Simulation summary

When a Zn atom (bonded to 4 O; 3.28 Å from the defect) at interstitial H (charge -1; as H on metal; nearest metals In at 1.8 Å, In at 2.8 Å, Zn at 3.1 Å, Ga at 3.1 Å and Zn at 3.3 Å) in a-InGaZnO$_{4}$ cooled at a rate of 270 × 10¹² K/s is calculated with r2SCAN meta-GGA (remark: not checked against measurements; a learned potential made the glass; usually not the lowest form at this charge; without the cell's charged background, about 0.2 eV higher per unit of positive charge; with the core hole its sign may differ), the Zn 1s binding energy shift in the initial-state approximation, relative to the Zn mean in the pristine film is -0.75 eV and the Zn 1s binding energy shift without final-state effects, relative to the same atom in the absence of the defect is -0.01 eV.